Simulation summary

compound & symmetry & system & theory & calculated E$_{gap}$ [eV] \\
\hline
cubic KLaHfTiO$_6$ & F-43m, #216 & under 9 GPa pressure & r²SCAN & 2.98 \\